Simulation summary

unsupported 8-cation-layer Hf<sub>0.5</sub>Zr<sub>0.5</sub>O<sub>2</sub> (011) slab cleaved from the monoclinic P21/c phase, layered Hf/Zr ordering, 1 adsorbed NH<sub>3</sub> per face, 38 Å² surface cell by r2SCAN+rVV10 (remark: not checked against measurements; sensitive to the arrangement of H) → average cation Bader charge in cation layer 7 (counted from the surface with the higher vacuum level) 2.65 e, average cation Bader charge in cation layer 8 (counted from the surface with the higher vacuum level) 2.63 e